tetragonal NaBa<sub>4</sub>CuO<sub>4</sub>(CO<sub>3</sub>)<sub>2</sub> in I-42m by r²SCAN => average QTAIM atomic volume of Na 7.0 Å3, average QTAIM atomic volume of Ba 23.6 Å3, average QTAIM atomic volume of Cu 11.4 Å3, average QTAIM atomic volume of C 2.9 Å3, average QTAIM atomic volume of O 14.3 Å3
monoclinic Rb<sub>2</sub>TlPaBr<sub>8</sub> in P2/m by r2SCAN+rVV10 => average QTAIM atomic volume of Rb 29.4 Å3, average QTAIM atomic volume of Tl 34.6 Å3, average QTAIM atomic volume of Pa 19.0 Å3, average QTAIM atomic volume of Br 42.2 Å3
Ba(AsF6)(BF4) in Pnma by r²SCAN => average QTAIM atomic volume of Ba 23.9 Å3, average QTAIM atomic volume of B 1.0 Å3, average QTAIM atomic volume of As 5.0 Å3, average QTAIM atomic volume of F 15.9 Å3
monoclinic Rb<sub>3</sub>Pu<sub>2</sub>TiSe<sub>6</sub> in C2/m by r2SCAN+rVV10 => average QTAIM atomic volume of Rb 28.1 Å3, average QTAIM atomic volume of Pu 21.8 Å3, average QTAIM atomic volume of Ti 11.5 Å3, average QTAIM atomic volume of Se 36.0 Å3
hexagonal LaHfGe<sub>3</sub> in P6<sub>3</sub>/mmc by r²SCAN => average QTAIM atomic volume of La 22.3 Å3, average QTAIM atomic volume of Hf 15.4 Å3, average QTAIM atomic volume of Ge 23.9 Å3
tetragonal KFeP in P4/nmm by r2SCAN+rVV10 => average QTAIM atomic volume of K 37.2 Å3, average QTAIM atomic volume of Fe 12.2 Å3, average QTAIM atomic volume of P 29.1 Å3
RbMnRu2O8 in P-1 by r²SCAN => average QTAIM atomic volume of Rb 25.9 Å3, average QTAIM atomic volume of Mn 7.5 Å3, average QTAIM atomic volume of Ru 12.8 Å3, average QTAIM atomic volume of O 15.8 Å3
orthorhombic ZrTiRh<sub>2</sub> in Cmcm by r²SCAN => average QTAIM atomic volume of Zr 13.9 Å3, average QTAIM atomic volume of Ti 9.3 Å3, average QTAIM atomic volume of Rh 21.3 Å3
BiNi2Te2 in P63/mmc by r2SCAN+rVV10 => average QTAIM atomic volume of Bi 22.2 Å3, average QTAIM atomic volume of Ni 13.3 Å3, average QTAIM atomic volume of Te 30.0 Å3
rhombohedral La<sub>3</sub>YIr<sub>8</sub> in R3m by r²SCAN => average QTAIM atomic volume of La 18.6 Å3, average QTAIM atomic volume of Y 14.1 Å3, average QTAIM atomic volume of Ir 19.4 Å3
CaLaAg2 in P4/mmm by r²SCAN => average QTAIM atomic volume of Ca 15.3 Å3, average QTAIM atomic volume of La 24.8 Å3, average QTAIM atomic volume of Ag 32.6 Å3
monoclinic Pt<sub>2</sub>RhO<sub>6</sub> in C2/m by r2SCAN+rVV10 => average QTAIM atomic volume of Pt 12.9 Å3, average QTAIM atomic volume of Rh 11.6 Å3, average QTAIM atomic volume of O 11.2 Å3
orthorhombic Cd<sub>4</sub>Te<sub>3</sub>S in Pmm2 by r2SCAN+rVV10 => average QTAIM atomic volume of Cd 23.5 Å3, average QTAIM atomic volume of Te 43.4 Å3, average QTAIM atomic volume of S 31.2 Å3
tetragonal VNi<sub>4</sub>Ga<sub>3</sub> in P4/mmm by r²SCAN => average QTAIM atomic volume of V 10.3 Å3, average QTAIM atomic volume of Ni 12.5 Å3, average QTAIM atomic volume of Ga 11.8 Å3
orthorhombic Sr<sub>2</sub>CaGa<sub>4</sub> in Immm by r²SCAN => average QTAIM atomic volume of Sr 23.1 Å3, average QTAIM atomic volume of Ca 15.9 Å3, average QTAIM atomic volume of Ga 32.8 Å3
TiNi14Al in P4/mmm by r²SCAN => average QTAIM atomic volume of Ti 8.7 Å3, average QTAIM atomic volume of Ni 11.5 Å3, average QTAIM atomic volume of Al 4.9 Å3
rhombohedral Sr<sub>2</sub>Au<sub>17</sub> in R-3m by r²SCAN => average QTAIM atomic volume of Sr 18.5 Å3, average QTAIM atomic volume of Au 20.1 Å3
cubic GdPtSb in F-43m by r²SCAN => average QTAIM atomic volume of Gd 17.6 Å3, average QTAIM atomic volume of Pt 26.1 Å3, average QTAIM atomic volume of Sb 29.1 Å3
monoclinic Cs<sub>3</sub>YTh<sub>2</sub>Se<sub>6</sub> in C2/m by r2SCAN+rVV10 => average QTAIM atomic volume of Cs 36.9 Å3, average QTAIM atomic volume of Y 16.2 Å3, average QTAIM atomic volume of Th 23.6 Å3, average QTAIM atomic volume of Se 36.5 Å3
BaNiRuP2 in I-4m2 by r²SCAN => average QTAIM atomic volume of Ba 25.4 Å3, average QTAIM atomic volume of Ni 12.1 Å3, average QTAIM atomic volume of Ru 16.9 Å3, average QTAIM atomic volume of P 20.4 Å3
monoclinic N<sub>2</sub>H<sub>3</sub>I<sub>3</sub> in P2<sub>1</sub>/m by r2SCAN+rVV10 => average QTAIM atomic volume of N 14.0 Å3, average QTAIM atomic volume of H 4.2 Å3, average QTAIM atomic volume of I 40.6 Å3
orthorhombic CaLaMg<sub>4</sub>Pt<sub>2</sub> in Amm2 by r²SCAN => average QTAIM atomic volume of Ca 15.5 Å3, average QTAIM atomic volume of La 26.4 Å3, average QTAIM atomic volume of Mg 12.6 Å3, average QTAIM atomic volume of Pt 46.1 Å3
monoclinic Zr<sub>2</sub>Ti<sub>4</sub>Ga<sub>3</sub>C<sub>3</sub> in C2/c by r²SCAN => average QTAIM atomic volume of Zr 14.5 Å3, average QTAIM atomic volume of Ti 9.5 Å3, average QTAIM atomic volume of Ga 21.8 Å3, average QTAIM atomic volume of C 13.3 Å3
monoclinic SrTiGeO<sub>5</sub> in P2<sub>1</sub>/c by r²SCAN => average QTAIM atomic volume of Sr 16.3 Å3, average QTAIM atomic volume of Ti 6.9 Å3, average QTAIM atomic volume of Ge 7.8 Å3, average QTAIM atomic volume of O 14.3 Å3
Bi3VO7 in P-1 by r²SCAN => average QTAIM atomic volume of Bi 19.6 Å3, average QTAIM atomic volume of V 7.5 Å3, average QTAIM atomic volume of O 15.1 Å3
SrPd6In6 in Immm by r²SCAN => average QTAIM atomic volume of Sr 18.1 Å3, average QTAIM atomic volume of Pd 19.3 Å3, average QTAIM atomic volume of In 19.8 Å3
YCu2Ga5 in Immm by r²SCAN => average QTAIM atomic volume of Y 16.9 Å3, average QTAIM atomic volume of Cu 15.4 Å3, average QTAIM atomic volume of Ga 17.1 Å3
orthorhombic Mn<sub>2</sub>Rh in Cmcm by r²SCAN => average QTAIM atomic volume of Mn 11.9 Å3, average QTAIM atomic volume of Rh 18.1 Å3
hexagonal Mo<sub>2</sub>Mn<sub>3</sub>Fe in P6<sub>3</sub>/mmc by r²SCAN => average QTAIM atomic volume of Mo 15.5 Å3, average QTAIM atomic volume of Mn 11.4 Å3, average QTAIM atomic volume of Fe 12.1 Å3
tetragonal K<sub>2</sub>MgGeTe<sub>4</sub> in I-42m by r2SCAN+rVV10 => average QTAIM atomic volume of K 21.4 Å3, average QTAIM atomic volume of Mg 7.7 Å3, average QTAIM atomic volume of Ge 19.6 Å3, average QTAIM atomic volume of Te 47.5 Å3
V9Mn2 in C2/m by r²SCAN => average QTAIM atomic volume of V 12.1 Å3, average QTAIM atomic volume of Mn 14.8 Å3
hexagonal La<sub>5</sub>RuSn<sub>3</sub> in P6<sub>3</sub>/mcm by r²SCAN => average QTAIM atomic volume of La 25.7 Å3, average QTAIM atomic volume of Ru 27.8 Å3, average QTAIM atomic volume of Sn 43.1 Å3